r2SCAN on HSE06 geometries predicts that carbon at the oxygen position neighboring hydrogen at an interstitial site in Hf1 O2 (Pca21) (charge 0, spin 1/2, on the O site with 3 Hf at a mean 2.10 Å, about C1 symmetry, nucleus: Hf with 6 O at 2.07 to 2.22 Å, 1 C at 2.14 Å and 1 H at 2.55 Å, 2.14 Å from the atom with the most spin) (remark: this charge is never the stable one; the electron may be partly the host's own) has a net spin on the atom (in its Voronoi cell) of 0.002 electrons.
optB86b-vdW gives monolayer PtS2 on a polar monolayer of CuGaP2Se6 (√3×√3 on 1×1 cells, rotated by 30°, the polar layer strained to fit, the polar layer's dipole towards PtS2, which lies on its side with the Cu) (remark: not checked against measurements; the polarity is only the starting one, as the polar layer doesn't keep both) a valence band offset (PtS2's edge minus the polar layer's) of -0.933 eV, a valence band edge of PtS2 relative to the vacuum below the polar layer of -5.939 eV, a conduction band offset (PtS2's edge minus the polar layer's) of 0.054 eV and a conduction band edge of PtS2 relative to the vacuum below the polar layer of -4.285 eV.
DFT (r2SCAN) gives the Co_Cu + H_i defect complex in Cu (Fm-3m) (supercell size: 108 sites) a Co-H distance (in the most stable configuration found) of 1.82 Å.
r2SCAN ΔSCF on r2SCAN+rVV10 geometries predicts that a surface Zr atom (bonded to 6 O, and to Cl of the adsorbate; 1.5 Å below the adsorbate-free surface's top heavy atom; one of 2 alike) beside intact adsorbed SiHCl3 on hydroxylated monoclinic ZrO2(-111) surface (4.5 bridging OH/nm²) (surface concentration Γ = 0.75 nm⁻²) (remark: its lab check passed, but had no case like this; at best metastable, as a reacted form is lower; a bond of the surface opens; less sure for a transition metal in a compound) has a core-level Zr 3d5/2 binding-energy shift (relative to the substrate's own line) of 0.18 eV, an initial-state part of the Zr 3d5/2 shift (relative to the substrate's own line) of 0.14 eV and a final-state (screening) part of the Zr 3d5/2 shift (relative to the substrate's own line) of 0.04 eV.